Simulation summary

formula  symmetry  case  theory  remark  result
surface-fluorinated monoclinic HfO2(-111) (F coverage: 18.3 atoms/nm²)  -  top Hf atom (originally bonded to 6 F; already out on the surface, 6.3 Å from its lattice site) carrying 2 Me2amd (the surface has 2 F fewer; Me2amd = N,N'-dimethylacetamidinate), reconstructed surface, 1.31 nm² cell  r2SCAN+rVV10  includes a rearrangement of the surface; the surface has many rebuilt forms, and lower ones may exist; the surface is metastable, as it has a lower form  atomic charge of Hf from Bader analysis 2.70 e; total ligand charge by Bader partitioning -0.98 e; outward displacement of the Hf atom -0.10 Å; shortest Hf-surface bond distance, d_min 2.10 Å; number of remaining Hf–surface bonds 3
Fe  #229  Cl hopping between interstitial positions, FM, p_HCl = p_H2 = 1 bar, dilute approx., compound phases excluded  r2SCAN + harmonic transition-state theory on rescaled RPBE geometries and vibrations  not checked against measurements; the small cell strains the interstitial, raising its energy; the small cell strains the saddle, raising its energy; this functional tends to overestimate metals' moments  log10 permeability in atoms/(m·s) at 100 °C -52.8; log10 permeability in atoms/(m·s) at 400 °C -21.8; log10 permeability in atoms/(m·s) at 800 °C -7.2
4H-CSi  -  Ru in an interstitial position (Ru_i), net spin moment: 1 μB for charge +1, 0 μB for charge 0, metastable defect configuration for charge +1  DD-r2SCAN + one-dimensional multiphonon theory with HSE06 coupling  one charge is never the lowest (negative U); from an extrapolated curve; other routes probably dominate; depends on where the coupling is taken; such values missed their lab check badly, and real capture can be far faster  direct multiphonon hole capture cross-section at 300 K, charge state 0 9.3e-22 cm²
β-Ga2O3  C2/m  Cl on O's site next to Li on Ga's site, charge 0, spin 1/2, on the Ga site with 4 O at a mean 1.84 Å and the O site with 3 Ga at a mean 1.91 Å, about C1 symmetry, nucleus: O with 1 Li at 1.88 Å and 2 Ga at 1.89 to 2.00 Å, with the most spin  r2SCAN on HSE06 geometries  in a test radical the isotropic part was over 25% off the all-electron value  isotropic ¹⁷O hyperfine constant A_iso -99.8 MHz; electron–nuclear dipolar coupling constant T for ¹⁷O (A∥ = A_iso + 2T) -112 MHz
gas-phase ligand-exchange reaction TiF4 + Ga(CH3)3 → Ti(CH3)F3 + Ga(CH3)2F  -  -  r2SCAN-D4//ωB97X-D3(BJ)  not checked against measurements; DFT didn't confirm the whole path  singlet TS enthalpy at 298 K with respect to the isolated reactants (step 1 of 2) -9.1 kJ mol⁻¹
gaseous Ir(PH3)  -  name: (phosphine)iridium  binary-encounter-Bethe (BEB) theory on G0W0 levels//ωB97X-D3(BJ)  not checked against measurements  maximum total EI cross section 14.6 Å²; electron energy E_max at peak ionization cross section 60 eV
Si0.5Ge0.5(100) (2×1), H-capped on every dimer atom, with 4.9 nm⁻² of the H exchanged for Cl  -  recoil ejection of GeCl from the surface, kick along the outward normal to the group GeCl as a whole, which has 2 Ge-Si and 1 Ge-Ge bonds to the surface and whose Ge lies 2.10 Å below the highest atom, 1.22 nm² cell at 0 K, one trajectory after a recoil of 7.221 eV  r2SCAN molecular dynamics  -  PE gain (t = 16.19 fs) 0.93 eV; PE gain (t = 31.59 fs) 2.42 eV; PE gain (t = 51.39 fs) 3.78 eV; PE gain (t = 75.59 fs) 4.42 eV; PE gain (t = 104.19 fs) 4.74 eV; PE gain (t = 139.39 fs) 5.31 eV
O interstitial near the Al2SiO5/GaN(0001) interface  -  1.3 Å into the GaN from interface 2, the N face, (000-1), of GaN against Al2SiO5, bonded to 4 Ga at charge +2, bonded to 3 Ga at charge -2  hybrid DFT (HSE06)  one site in one model; a metastable level; includes a wider rearrangement of the stack; this method missed its lab check  defect level (-1/-2) above EV of a-Al2SiO5 3.35 eV; (-1/-2) charge transition level below the CBM of amorphous Al2SiO5 2.36 eV
gaseous GeEt3  -  name: triethylgermanium  binary-encounter-Bethe (BEB) theory on Hartree-Fock orbitals with an ωB97M-V threshold  this method missed its lab check  maximum total EI cross section 20.5 Å²
thermal ALD of Mo on Mo(111) from Mo(C6H6)2, then O2, then H2  -  doses: 10 Pa for 2 s then 100 Pa for 10 s then 100 Pa for 10 s, with 5 s purges  a mean-field microkinetic model on rev-vdW-DF2 (worse than guessing on published processes)  this model missed its lab check; the model has no sink for the precursor's carbon, so any that stays limits growth; saturation is unsure, as dense layers rebuild the surface; self-limited growth  net Mo GPC at 300 °C 1.6 atoms/nm²; net Mo GPC at 400 °C 1.1 atoms/nm²
a shorted capacitor of wurtzite Al0.67Sc0.33N (0001) between Pt(111) electrodes  -  8 cation planes thick, ordered alloy with zigzag chains of the rarer cation, fcc Pt strained to fit the film, abrupt single-domain model, with Al in place of the metal of the electrode's first plane at its top interface, polarized away from the top interface  RPBE on r2SCAN+rVV10 geometries  not checked against measurements; an electrode reconstructed  shift of the top interface's electron barrier from the unmodified interface's 0.26 eV
α-cristobalite SiO2(101) surface with 4.9 single silanol groups per nm²  -  C atom (in C12H14Hf; bonded to H, 2 C and Hf; one of 8 alike) of the adsorbed product of the step O-Hf(MeCp)2(OMe)* + H → O-Hf(MeCp)2* + MeOH (earlier: Hf(MeCp)2Me(OMe) binds at O-H and loses Me as CH4), coverage = 0.61/nm2  r2SCAN ΔSCF on r2SCAN+rVV10 geometries  not checked against measurements; the product may have lower forms  core-level C 1s binding-energy shift (relative to C bonded to H, 2 C and Hf in gaseous Hf(MeCp)2Me(OMe), a mean over 4 such atoms) -0.13 eV; initial-state part of the C 1s shift (relative to C bonded to H, 2 C and Hf in gaseous Hf(MeCp)2Me(OMe), a mean over 4 such atoms) 0.45 eV; final-state (screening) part of the C 1s shift (relative to C bonded to H, 2 C and Hf in gaseous Hf(MeCp)2Me(OMe), a mean over 4 such atoms) -0.58 eV
wurtzite GaN  -  Ir in an interstitial position (Ir_i), charge state 0, total spin 1/2, point group approx. Cs  hybrid DFT (HSE06)  -  sum of Ga atomic spin populations 0.02 electrons; sum of Ir atomic spin populations 0.52 electrons; sum of N atomic spin populations 0.46 electrons
H-terminated Si(110) (one H per surface Si atom)  -  reaction Si-H* + InMe3 → Si-InMe2* + CH4 (ligand exchange on a hydrogen-ended surface), slab area 1.25 nm² per cell  HSE06-D3(BJ)//r2SCAN+rVV10 with a CCSD(T) cluster correction  not checked against measurements  activation energy Ea measured from the adsorbed state 1.52 eV; saddle-point energy relative to the reactant asymptote 0.99 eV; reverse activation energy relative to the adsorbed products 2.35 eV; overall barrier height including desorption, max(Ej − Ei) over all states i and later states j 1.52 eV
ordered ZnSe0.25S0.75  #215  Ta replacing Zn (TaZn), alloy with ordered site occupancies  DFT (r2SCAN)  the spin is unsure  Ta local moment for q = +1 (PAW sphere) 1.29 Bohr magnetons; Ta local moment for q = 0 (PAW sphere) 1.64 Bohr magnetons; Ta local moment for q = -1 (PAW sphere) 1.23 Bohr magnetons
Mg/Si co-doped rocksalt Al0.67Sc0.33N with 8.33% Mg and 8.33% Si on the cation sites  -  fully relaxed, single Al24Sc16Si4Mg4N48 SQS  DFT (PBEsol)  not checked against measurements  a-axis lattice constant 4.220 Å